orthorhombic CaGa2O4 (calcium gallate) in Pbcm, No. 57 by r²SCAN -> EFG Vzz (Ca) 2.26 ×10²¹ V/m², (Vxx − Vyy)/Vzz at the Ca site 0.48, magnitude of CQ(Ca) 2.23 MHz, highest nuclear quadrupole resonance frequency of calcium 0.466 MHz, EFG Vzz (Ga) 11.5 ×10²¹ V/m², (Vxx − Vyy)/Vzz at the Ga site 0.34
tetragonal Zr8CuAl2 intermetallic in P4/mmm, No. 123 by r²SCAN -> EFG Vzz (Cu) -3.46 ×10²¹ V/m², (Vxx − Vyy)/Vzz at the Cu site 0.00, magnitude of CQ(Cu) 18.4 MHz, highest nuclear quadrupole resonance frequency of copper 9.19 MHz, EFG Vzz (Al) -0.01 ×10²¹ V/m²
monoclinic PtTe4Cl in C2/m, No. 12 by r2SCAN+rVV10 -> EFG Vzz (Cl) -8.70 ×10²¹ V/m², (Vxx − Vyy)/Vzz at the Cl site 0.84, magnitude of CQ(Cl) 17.2 MHz, highest nuclear quadrupole resonance frequency of chlorine 9.54 MHz
trigonal cadmium thorium iodide CdThI6 in P-31m, No. 162 by r2SCAN+rVV10 -> EFG Vzz (I) 22.3 ×10²¹ V/m², (Vxx − Vyy)/Vzz at the I site 0.92, magnitude of CQ(I) 371 MHz, highest nuclear quadrupole resonance frequency of iodine 99.3 MHz
orthorhombic NiCu5Al2 intermetallic in Pbam, No. 55 by r²SCAN -> EFG Vzz (Ni) -2.85 ×10²¹ V/m², (Vxx − Vyy)/Vzz at the Ni site 0.13, magnitude of CQ(Ni) 11.2 MHz, highest nuclear quadrupole resonance frequency of nickel 5.61 MHz, EFG Vzz (Al) 0.43 ×10²¹ V/m², (Vxx − Vyy)/Vzz at the Al site 0.13
sodalite-type Sr4Al6O12Se by r²SCAN -> EFG Vzz (Sr) 2.62 ×10²¹ V/m², (Vxx − Vyy)/Vzz at the Sr site 0.00, magnitude of CQ(Sr) 19.3 MHz, highest nuclear quadrupole resonance frequency of strontium 3.22 MHz, EFG Vzz (Al) 1.21 ×10²¹ V/m², (Vxx − Vyy)/Vzz at the Al site 0.00
orthorhombic C6H2K2N2O4 in Pnma, No. 62 by r2SCAN+rVV10 -> EFG Vzz (K) 1.14 ×10²¹ V/m², (Vxx − Vyy)/Vzz at the K site 0.73, magnitude of CQ(K) 1.67 MHz, highest nuclear quadrupole resonance frequency of potassium 0.906 MHz, EFG Vzz (N) -9.57 ×10²¹ V/m², (Vxx − Vyy)/Vzz at the N site 0.34
Rb2MnP2S6 in P21/c by r2SCAN+rVV10 -> EFG Vzz (Rb) 2.48 ×10²¹ V/m², (Vxx − Vyy)/Vzz at the Rb site 0.90, magnitude of CQ(Rb) 8.01 MHz, highest nuclear quadrupole resonance frequency of rubidium 4.52 MHz, EFG Vzz (Mn) -1.06 ×10²¹ V/m², (Vxx − Vyy)/Vzz at the Mn site 0.74
hexagonal zirconium platinum antimonide Zr5PtSb3 in P63/mcm, No. 193 by r²SCAN -> EFG Vzz (Sb) 3.85 ×10²¹ V/m², (Vxx − Vyy)/Vzz at the Sb site 0.40, magnitude of CQ(Sb) 50.6 MHz, highest nuclear quadrupole resonance frequency of antimony 14.7 MHz
tetragonal Mg2Au6Zn intermetallic in P42/mnm, No. 136 by r²SCAN -> EFG Vzz (Mg) -0.24 ×10²¹ V/m², (Vxx − Vyy)/Vzz at the Mg site 0.31, magnitude of CQ(Mg) 1.16 MHz, highest nuclear quadrupole resonance frequency of magnesium 0.342 MHz, EFG Vzz (Zn) 2.66 ×10²¹ V/m², (Vxx − Vyy)/Vzz at the Zn site 0.17
rhombohedral LaWN3 (lanthanum tungsten nitride) in R3m, No. 160 by r²SCAN -> EFG Vzz (N) -1.57 ×10²¹ V/m², (Vxx − Vyy)/Vzz at the N site 0.04, magnitude of CQ(N) 0.774 MHz, highest nuclear quadrupole resonance frequency of nitrogen 0.587 MHz
cubic barium hafnium zirconium selenide Ba2HfZrSe6 in Fm-3m, No. 225 by r2SCAN+rVV10 -> EFG Vzz (Ba) 0.00 ×10²¹ V/m², EFG Vzz (Hf) 0.00 ×10²¹ V/m², EFG Vzz (Zr) 0.00 ×10²¹ V/m², EFG Vzz (Se) 2.53 ×10²¹ V/m², (Vxx − Vyy)/Vzz at the Se site 0.00
GdNiBC in P4/nmm by r²SCAN -> EFG Vzz (C) -1.78 ×10²¹ V/m², (Vxx − Vyy)/Vzz at the C site 0.00
tetragonal calcium platinum aluminum germanide Ca2Pt3AlGe4 in P-4m2, No. 115 by r²SCAN -> EFG Vzz (Ca) 1.41 ×10²¹ V/m², (Vxx − Vyy)/Vzz at the Ca site 0.10, magnitude of CQ(Ca) 1.40 MHz, highest nuclear quadrupole resonance frequency of calcium 0.299 MHz, EFG Vzz (Al) -1.37 ×10²¹ V/m², (Vxx − Vyy)/Vzz at the Al site 0.00
CrFeB in Ima2 by r²SCAN -> EFG Vzz (B) 0.92 ×10²¹ V/m², (Vxx − Vyy)/Vzz at the B site 0.15, magnitude of CQ(B) 0.901 MHz, highest nuclear quadrupole resonance frequency of boron 0.452 MHz
cubic Hf3ZrCN3 in Pm-3m, No. 221 by r²SCAN -> EFG Vzz (N) -0.30 ×10²¹ V/m², (Vxx − Vyy)/Vzz at the N site 0.00, magnitude of CQ(N) 0.148 MHz, highest nuclear quadrupole resonance frequency of nitrogen 0.111 MHz
Ba2InZrO6 in Fm-3m by r²SCAN -> EFG Vzz (Ba) 0.00 ×10²¹ V/m², EFG Vzz (In) 0.00 ×10²¹ V/m², EFG Vzz (Zr) 0.00 ×10²¹ V/m², EFG Vzz (O) 2.33 ×10²¹ V/m², (Vxx − Vyy)/Vzz at the O site 0.00, magnitude of CQ(O) 1.44 MHz
monoclinic C8H9BrN2O in P21, No. 4 by r2SCAN+rVV10 -> EFG Vzz (O) -14.6 ×10²¹ V/m², (Vxx − Vyy)/Vzz at the O site 0.40, magnitude of CQ(O) 9.03 MHz, highest nuclear quadrupole resonance frequency of oxygen 2.63 MHz, EFG Vzz (Br) 72.4 ×10²¹ V/m², (Vxx − Vyy)/Vzz at the Br site 0.08
Ba2V2OSe2F2 in I4/mmm by r²SCAN -> EFG Vzz (Ba) -2.14 ×10²¹ V/m², (Vxx − Vyy)/Vzz at the Ba site 0.00, magnitude of CQ(Ba) 12.2 MHz, highest nuclear quadrupole resonance frequency of barium 6.12 MHz, EFG Vzz (V) -7.28 ×10²¹ V/m², (Vxx − Vyy)/Vzz at the V site 0.20
tetragonal thallium chromium chloride Tl2CrCl5 in P4/mmm, No. 123 by r2SCAN+U+rVV10 -> EFG Vzz (Tl) 4.80 ×10²¹ V/m², (Vxx − Vyy)/Vzz at the Tl site 0.89, EFG Vzz (Cr) 5.80 ×10²¹ V/m², (Vxx − Vyy)/Vzz at the Cr site 0.00, magnitude of CQ(Cr) 21.0 MHz, highest nuclear quadrupole resonance frequency of chromium 10.5 MHz
monoclinic RbTh2(PO4)3 in C2/c, No. 15 by r²SCAN -> EFG Vzz (Rb) 5.51 ×10²¹ V/m², (Vxx − Vyy)/Vzz at the Rb site 0.17, magnitude of CQ(Rb) 17.8 MHz, highest nuclear quadrupole resonance frequency of rubidium 8.93 MHz, EFG Vzz (Th) -24.7 ×10²¹ V/m², (Vxx − Vyy)/Vzz at the Th site 0.58
orthorhombic strontium yttrium silver telluride SrYAgTe3 in Cmcm, No. 63 by r2SCAN+rVV10 -> EFG Vzz (Y) 2.05 ×10²¹ V/m², (Vxx − Vyy)/Vzz at the Y site 0.63
La2AlSi3 in Imm2 by r²SCAN -> EFG Vzz (Al) 0.67 ×10²¹ V/m², (Vxx − Vyy)/Vzz at the Al site 0.50, magnitude of CQ(Al) 2.37 MHz, highest nuclear quadrupole resonance frequency of aluminum 0.680 MHz
tetragonal yttrium scandium zinc oxide Y2ScZnO in P4/mmm, No. 123 by r²SCAN -> EFG Vzz (Zn) -1.86 ×10²¹ V/m², (Vxx − Vyy)/Vzz at the Zn site 0.00, magnitude of CQ(Zn) 5.48 MHz, highest nuclear quadrupole resonance frequency of zinc 1.64 MHz, EFG Vzz (O) 0.31 ×10²¹ V/m², (Vxx − Vyy)/Vzz at the O site 0.00
K2YIO6 in Fm-3m by r²SCAN -> EFG Vzz (K) 0.00 ×10²¹ V/m², EFG Vzz (Y) 0.00 ×10²¹ V/m², EFG Vzz (I) 0.00 ×10²¹ V/m², EFG Vzz (O) 14.5 ×10²¹ V/m², (Vxx − Vyy)/Vzz at the O site 0.00, magnitude of CQ(O) 8.98 MHz
tetragonal Li2Zr2Pt2GaAl in P-4m2, No. 115 by r²SCAN -> EFG Vzz (Li) -0.005 ×10²¹ V/m², (Vxx − Vyy)/Vzz at the Li site 0.66, magnitude of CQ(Li) 0.0052 MHz, highest nuclear quadrupole resonance frequency of lithium 0.0028 MHz, EFG Vzz (Ga) 0.30 ×10²¹ V/m², (Vxx − Vyy)/Vzz at the Ga site 0.00
Hf2TiNi9 in P4/mmm by r²SCAN -> EFG Vzz (Ti) -0.04 ×10²¹ V/m²
monoclinic KMgSbTe3 in P21/m, No. 11 by r2SCAN+rVV10 -> EFG Vzz (K) -0.38 ×10²¹ V/m², (Vxx − Vyy)/Vzz at the K site 0.98, magnitude of CQ(K) 0.552 MHz, highest nuclear quadrupole resonance frequency of potassium 0.317 MHz, EFG Vzz (Mg) 0.39 ×10²¹ V/m², (Vxx − Vyy)/Vzz at the Mg site 0.94
tetragonal tin bismuth telluride Sn2BiTe in I41/amd, No. 141 by r2SCAN+rVV10 -> EFG Vzz (Te) 0.81 ×10²¹ V/m², (Vxx − Vyy)/Vzz at the Te site 0.00
monoclinic RbAuH2F8 in C2/m, No. 12 by r2SCAN+rVV10 -> EFG Vzz (Rb) 4.54 ×10²¹ V/m², (Vxx − Vyy)/Vzz at the Rb site 0.87, magnitude of CQ(Rb) 14.6 MHz, highest nuclear quadrupole resonance frequency of rubidium 8.20 MHz, EFG Vzz (H) 3.61 ×10²¹ V/m², (Vxx − Vyy)/Vzz at the H site 0.00
tetragonal uranium nickel phosphide UNi4P2 in P42/mnm, No. 136 by r²SCAN -> EFG Vzz (Ni) -1.56 ×10²¹ V/m², (Vxx − Vyy)/Vzz at the Ni site 0.54, magnitude of CQ(Ni) 6.11 MHz, highest nuclear quadrupole resonance frequency of nickel 3.20 MHz, EFG Vzz (P) -4.42 ×10²¹ V/m², (Vxx − Vyy)/Vzz at the P site 0.73
Tl2PdBr2Cl2 in Cmmm by r2SCAN+rVV10 -> EFG Vzz (Cl) 15.6 ×10²¹ V/m², (Vxx − Vyy)/Vzz at the Cl site 0.15, magnitude of CQ(Cl) 30.9 MHz, highest nuclear quadrupole resonance frequency of chlorine 15.5 MHz